Simulation summary

orthorhombic Ba-Ca-Al-Bi compound BaCaAl2Bi4 (#74) was studied in PBEsol (remark: doubtful), where its DOS near EF (about ±0.4 eV) equals 0.428 states/eV per atom.

Within PET-OMat-S (machine-learned potential), Fe2NiPd (P4/nmm) is found to have an incompressibility of 170 GPa.